Simulation summary

- Au4Zn in I4/mmm: MACE-MPA-0 (machine-learned potential) lowest zone-center optical phonon frequency (negative if imaginary) 41.74 cm⁻¹
- C4Te6 in P2_1/c, pressure: 4 GPa: r2SCAN+D3(BJ) lowest zone-center optical phonon frequency (negative if imaginary) 36.21 cm⁻¹